Crystal	Symmetry	Theory	Result
C₁₂H₁₈N₂O₄	No. 4	r2SCAN+rVV10	me* (DOS) 13 mₑ; effective conduction band density of states (300 K) 1.1e+21 cm⁻³; energy separation between the two lowest conduction bands 0.00 eV; hole effective mass mp* 12 mₑ; effective hole mass for density of states calculations 7.3 mₑ; effective DOS Nv (T = 300 K) 4.9e+20 cm⁻³
Cs₂Li₂GeS₄	No. 2	r2SCAN+rVV10	me* (DOS) 0.68 mₑ; effective conduction band density of states (300 K) 1.4e+19 cm⁻³; energy separation between the two lowest conduction bands 0.54 eV; hole effective mass mp* 3.1 mₑ; effective hole mass for density of states calculations 6.5 mₑ; effective DOS Nv (T = 300 K) 4.1e+20 cm⁻³
RhF₄	No. 43	r²SCAN	me* (DOS) 3.3 mₑ; effective conduction band density of states (300 K) 1.5e+20 cm⁻³; energy separation to the next conduction band of the same spin 0.22 eV; energy distance to the bottom of the conduction band of opposite spin 1.45 eV; hole effective mass mp* 8.5 mₑ; effective hole mass for density of states calculations 7.6 mₑ
Ba₂Nb₃WO₁₂	No. 166	r2SCAN+U	me* (DOS) 1.3 mₑ; effective conduction band density of states (300 K) 3.5e+19 cm⁻³; energy separation to the next conduction band of the same spin 0.00 eV; hole effective mass mp* 16 mₑ; effective hole mass for density of states calculations 16 mₑ; effective DOS Nv (T = 300 K) 1.5e+21 cm⁻³
Li₂Co₃MnO₈	No. 12	r2SCAN+U	me* (DOS) 7.8 mₑ; effective conduction band density of states (300 K) 5.5e+20 cm⁻³; energy separation to the next conduction band of the same spin 0.07 eV; hole effective mass mp* 2.8 mₑ; effective hole mass for density of states calculations 2.7 mₑ; effective DOS Nv (T = 300 K) 1.1e+20 cm⁻³
NiGa₂O₄	No. 91	r2SCAN+U	me* (DOS) 0.29 mₑ; effective conduction band density of states (300 K) 3.9e+18 cm⁻³; energy separation to the next conduction band of the same spin 1.57 eV; hole effective mass mp* 4.7 mₑ; effective hole mass for density of states calculations 7.7 mₑ; effective DOS Nv (T = 300 K) 5.4e+20 cm⁻³
Ag₉AlS₆	No. 1	r²SCAN	me* (DOS) 0.14 mₑ; effective conduction band density of states (300 K) 1.4e+18 cm⁻³; energy separation between the two lowest conduction bands 2.38 eV; hole effective mass mp* 1.5 mₑ; effective hole mass for density of states calculations 2.4 mₑ; effective DOS Nv (T = 300 K) 9.5e+19 cm⁻³
LiTiCoSi	No. 216	r²SCAN	me* (DOS) 14 mₑ; effective conduction band density of states (300 K) 1.3e+21 cm⁻³; energy separation between the two lowest conduction bands 0.00 eV; hole effective mass mp* 1.5 mₑ; effective hole mass for density of states calculations 6.1 mₑ; effective DOS Nv (T = 300 K) 3.8e+20 cm⁻³
Rb2Gd2Te3S	P3m1	r2SCAN+rVV10	me* (DOS) 1.1 mₑ; effective conduction band density of states (300 K) 2.8e+19 cm⁻³; energy separation to the next conduction band of the same spin 0.00 eV; hole effective mass mp* 0.68 mₑ; effective hole mass for density of states calculations 1.6 mₑ; effective DOS Nv (T = 300 K) 5.1e+19 cm⁻³
Li₄MgTeO₆	No. 5	r²SCAN	me* (DOS) 0.67 mₑ; effective conduction band density of states (300 K) 1.4e+19 cm⁻³; energy separation between the two lowest conduction bands 3.44 eV; hole effective mass mp* 2.4 mₑ; effective hole mass for density of states calculations 3.2 mₑ; effective DOS Nv (T = 300 K) 1.5e+20 cm⁻³
MgCoSn2V3(PO4)6	P1	r2SCAN+U	me* (DOS) 13 mₑ; effective conduction band density of states (300 K) 1.1e+21 cm⁻³; energy separation to the next conduction band of the same spin 0.04 eV; energy distance to the bottom of the conduction band of opposite spin 0.92 eV; effective hole mass for density of states calculations 13 mₑ; effective DOS Nv (T = 300 K) 1.1e+21 cm⁻³
SrHgF₅	No. 15	r²SCAN	me* (DOS) 11 mₑ; effective conduction band density of states (300 K) 8.7e+20 cm⁻³; energy separation to the next conduction band of the same spin 0.00 eV; hole effective mass mp* 3.3 mₑ; effective hole mass for density of states calculations 7.3 mₑ; effective DOS Nv (T = 300 K) 4.9e+20 cm⁻³